Q: What does PBE give for chalcostibite-type CuSbSe2?
A: The theoretical direct band gap is 0.625 eV.